Calculated properties

1. HfZrO4 [P21], Rh on Hf's site, an ordered alloy: HSE06 Rh–O nearest-neighbour bond length for charge +2 1.81 Å, off-center distance of the Rh dopant, charge state +2 0.35 Å, Rh–O nearest-neighbour bond length for charge +1 1.80 Å, off-center distance of the Rh dopant, charge state +1 0.32 Å, Rh–O nearest-neighbour bond length for charge 0 1.95 Å, off-center distance of the Rh dopant, charge state 0 0.29 Å
2. tetragonal HfO₂, substitutional Rh on the Hf site: HSE06 (remark: this charge state isn't settled) Rh–O nearest-neighbour bond length for charge 0 1.93 Å, off-center distance of the Rh dopant, charge state 0 0.33 Å, Rh–O nearest-neighbour bond length for charge -1 1.99 Å, off-center distance of the Rh dopant, charge state -1 0.34 Å, Rh–O nearest-neighbour bond length for charge -2 2.20 Å, off-center distance of the Rh dopant, charge state -2 0.02 Å